DFT results

Compound & Space group & Case & Functional & Remark & Formation energy [eV] \\
\hline
In3Al3P4Sb2 & P1 & neutral P vacancy (site 2 of 4), 24-atom cell, from the pure elements & HSE06 & doubtful: it includes the strain energy of another functional's geometry & 3.49 \\
Ca2AgGa3Al4 & P-4m2 & neutral Ag-on-Ca antisite, 30-atom cell, from the pure elements & LDA & doubtful: it includes the strain energy of another functional's geometry & 2.63 \\
tetragonal Hf3TiN4 & P4/mmm & neutral Ti antisite on the Hf site (Ti_Hf) (site 2 of 2), 32-atom simulation cell, with respect to the elemental phases & GGA-PBEsol & - & 0.06 \\
tetragonal Ca2Rh & I4/mcm & neutral vacancy on the Ca sublattice (V_Ca), Ca-rich case, periodic cell with 24 atoms & HSE06 & doubtful: it includes the strain energy of another functional's geometry & 1.92 \\
orthorhombic K4Ag2SbBi & Amm2 & neutral vacancy on the Ag sublattice (V_Ag), 32-atom simulation cell, with respect to the elemental phases & GGA-PBEsol & doubtful & 0.84 \\
RuCo2CuAl4 & R-3m & neutral Co vacancy, 32-atom cell, from the pure elements & GGA-PBEsol & - & 0.95 \\
cubic radium yttrium molybdenum oxide Ra2YMoO6 & Fm-3m & neutral Y on the Ra site, relative to the pure elements, supercell of 30 atoms & HSE06 & doubtful: it includes the strain energy of another functional's geometry & 1.54 \\
orthorhombic Mo5RuIrAl & Pmm2 & neutral Ru antisite on the Ir site (Ru_Ir), 32-atom simulation cell, with respect to the elemental phases & r²SCAN & - & 0.70 \\